DFT results

| compound | space group | case | theory | remark | result |
|---|---|---|---|---|---|
| Au2BaO2 | I4_1/amd | - | DD-RSH-CAM | - | calculated band gap 3.32 eV |
| SnY2CaC | P4/mmm | - | PET-MAD-S 1.6 (machine-learned potential) | - | energy of formation -0.72 eV per atom |
| Al7Ag | P4/mmm | - | r2SCAN+SOC | - | volume 16.2 Å³ per atom |
| Bi3AsSe6 | R3m | - | r2SCAN+D3(BJ) | without LO-TO splitting | top optical phonon 208 cm⁻¹ |
| SrN3I | P2_1/m | - | DFT (PBEsol) | doubtful | mean electron mass 1.03 electron masses |
| YSeO3F | P2_1/m | +1.5% uniaxial strain along [100], other dimensions held | DFT (PBEsol) | without LO-TO splitting | top optical phonon 838 cm⁻¹ |
| ZrTaB4 | P6/mmm | - | LAK | - | density of states within about 0.2 eV of the Fermi level 0.220 states/eV per atom |
| TaTl3Te4 | I-43m | - | PET-OMat-S (machine-learned potential) | - | bulk modulus 15 GPa |
| SnCa2Ba3S6 | C2 | - | DFT (PBEsol) | - | volume 27.5 Å³ per atom |
| ScGaAlN3 | P3m1 | +0.75% biaxial strain in the (0001) plane | DFT (r2SCAN) | - | calculated band gap 1.76 eV |
| InGa2NAs2 | Imm2 | +1.12% shear strain between [100] and [001] | DFT (PBEsol) | - | density of states within about 0.2 eV of the Fermi level 0.092 states/eV per atom; energy relative to the unstrained cell 0.382 meV/atom; shear stress 0.551 GPa |
| AlZnAgTi | F-43m | - | DFT (r2SCAN) | - | density 6.556 g/cm³; mean distance to the nearest neighbour 2.733 Å; lattice constant a 6.311 Å; mean distance from the Ag site to its 8 nearest neighbours 2.733 Å |
| Tl3NaBr4 | Cmmm | +1% uniaxial strain along [010] | DFT (r2SCAN) | - | lowest optical phonon at the zone centre (negative if imaginary) 22.90 cm⁻¹; mean electronic relative permittivity 4.100; long-wavelength refractive index (mean over directions) 2.025 |
| Zn3HgSeTeS2 | Pmm2 | - | DFT (PBEsol) | - | volume 23.3 Å³ per atom |
| Ni2Sc2Si | Immm | - | SevenNet-l3i5 (machine-learned potential) | - | bulk modulus 138 GPa |
| GeSn2SiO8 | Cmm2 | - | DFT (r2SCAN) | - | energy of formation -2.06 eV per atom |
| MgAgCl3 | P-31m | - | DFT (r2SCAN) | - | lattice constant a 6.623 Å; lattice constant c 6.102 Å; density 3.418 g/cm³; mean distance to the nearest neighbour 2.500 Å |
| Sn2CdPbSb4 | I-4 | - | DFT-LDA | - | energy of formation 0.14 eV per atom |
| AlGaAsSb | Pmm2 | at 4.5 GPa | PET-OMat-S (machine-learned potential) | - | mean lattice thermal conductivity at 300 K 27.77 W/(m K); mean lattice thermal conductivity at 300 K with a single isotope of each element 28.24 W/(m K) |
| GaAlPSb | Pmc21 | - | hybrid DFT (HSE06) | - | mean electron mass 0.19 electron masses |
| W2GaAlLu2O12 | P-3 | - | DFT (PBEsol) | without LO-TO splitting | top optical phonon 915 cm⁻¹ |
| Mg2SrPAs | P3m1 | - | DFT-LDA | - | energy of formation -1.01 eV per atom |
| Ga2CdTi | P4/mmm | - | DFT-LDA | - | energy of formation -0.31 eV per atom |
| monoclinic silver(I) carbonate | - | - | DFT (r2SCAN) | - | shortest distance from O to its first shell of neighbours 1.288 Å; longest distance from O to its first shell of neighbours 1.302 Å |